crystal & space group & case & method & remark & result \\
\hline
tetragonal ordered In$_{0.5}$Ga$_{0.5}$N & P$\bar{4}$m2 & - & PBE+D3(BJ) & - & V/N 13.5 Å³ per atom \\
orthorhombic CrNbWN$_{3}$ & Imm2 & - & SevenNet-0 (machine-learned potential) & without LO-TO splitting & maximum zone-center phonon frequency (no LO-TO splitting) 612 1/cm \\
monoclinic Al$_{2}$GaInAsSb$_{3}$ & Pm & +1% [010] uniaxial strain & DFT (r2SCAN) & - & V/N 29.0 Å³ per atom \\
cubic TiAgCs$_{2}$F$_{6}$ & Fm$\bar{3}$m & at the lattice parameters of Rb$_{2}$AgTiF$_{6}$ & r2SCAN+rVV10 & - & theoretical bandgap 0.00 eV \\
Mg2CdZn2O5 & R3m & +1.5% biaxial strain in the (10-10) plane & DFT (LDA) & - & theoretical lowest direct bandgap 0.466 eV \\
monoclinic Sn$_{2}$Cu$_{3}$Ag$_{3}$ & Pm & +3% [100] uniaxial strain & PET-OMAD-S (machine-learned potential) & - & V/N 16.2 Å³ per atom \\
orthorhombic Zr$_{2}$LaKO$_{6}$ & Pmm2 & - & optB86b-vdW & doubtful & directional harmonic mean hole mass ⟨1/m$_{h}$*⟩⁻¹ 2.086 mₑ \\
alpha-quartz SiO$_{2}$ & P3$_{2}$21 & (0001)-plane biaxial strain: +0.5% & DFT (LDA) & doubtful & directional harmonic mean hole mass ⟨1/m$_{h}$*⟩⁻¹ 3.110 mₑ \\
Ba2SnTiO6 & P4mm & - & rSCAN & doubtful: it includes the strain energy of another functional's geometry & total energy with respect to the P4/mmm structure -9.64 meV per atom \\
VHfSSe3 & P3m1 & spins alternating (10-10) planes & vdW-DF-cx & doubtful: it includes the strain energy of another functional's geometry & energy relative to the solution obtained from ferromagnetic initial spins 96.73 meV per V atom \\
orthorhombic CuGdYO$_{4}$ & Cmcm & - & MACE-MPA-0 (machine-learned potential) & - & bulk elastic modulus 151 GPa \\
hexagonal ordered Ge$_{1.5}$Si$_{1.5}$N$_{4}$ & P$\bar{6}$ & ε$_{biax}$ = +3% in the (0001) plane, all other strains zero & HSE06@PBE & - & theoretical lowest direct bandgap 3.917 eV \\
tetragonal ordered Ge$_{0.125}$Si$_{0.875}$ & P$\bar{4}$m2 & ε$_{biax}$ = -3% in the (001) plane, all other strains zero & PET-MAD-S 1.6 (machine-learned potential) & - & elastic strain energy 24.38 meV per atom; half-trace of the in-plane stress tensor (compression negative) -6.819 GPa \\
rhombohedral Fe$_{4}$B$_{6}$O$_{15}$ & R3 & - & PBE+U & - & V/N 11.5 Å³ per atom \\
K2Sn2Se5 & C2/c & at 4.5 GPa & DFT (PBEsol) & doubtful: the k-points may have missed a band edge, or a crossing of bands & directional harmonic mean hole mass ⟨1/m$_{h}$*⟩⁻¹ 0.815 mₑ \\
HfZrGe2O8 & I-4 & - & DFT (PBE) & doubtful: it includes the strain energy of another functional's geometry & ΔH$_{f}$ -2.52 eV per atom \\
orthorhombic PdFeB$_{2}$ & Amm2 & ε$_{biax}$ = +2.4% in the (001) plane, all other strains zero & PET-OMat-S (machine-learned potential) & - & elastic strain energy 14.75 meV per atom; half-trace of the in-plane stress tensor (compression negative) 9.738 GPa \\
orthorhombic ordered Hf$_{0.25}$Zr$_{0.75}$O$_{2}$ & Pmmm & - & MACE-MPA-0 (machine-learned potential) & - & V/N 13.2 Å³ per atom \\
monoclinic ZrHfSi$_{4}$N$_{8}$ & Pm & - & GFN1-xTB (tight binding) & - & V/N 12.9 Å³ per atom \\
monoclinic PbSn$_{2}$SiGe$_{4}$ & Pm & - & DFT (PBEsol) & - & V/N 27.2 Å³ per atom \\
monoclinic Sb$_{2}$SSeI$_{2}$ & P2$_{1}$/m & -1.6% [001] uniaxial strain & PBE+D3(BJ) & - & electron effective mass m* 0.34 mₑ \\
AlCuPBr & - & sheet, +1% in-plane biaxial strain & MACE-MPA-0 (machine-learned potential) & - & elastic strain energy 0.701 meV per atom; mean in-plane 2D stress (positive = tensile) 0.348 N/m \\
trigonal Cd$_{3}$BeS$_{2}$Se$_{2}$ & P3m1 & (11$\bar{2}$0)-plane biaxial strain: +1% & PW91 & - & directional harmonic mean hole mass ⟨1/m$_{h}$*⟩⁻¹ 0.354 mₑ \\
FeAsS & P21/c & -1% biaxial strain in the (100) plane & DFT (PBEsol) & doubtful: the k-points may have missed a band edge, or a crossing of bands & directional harmonic mean hole mass ⟨1/m$_{h}$*⟩⁻¹ 0.919 mₑ \\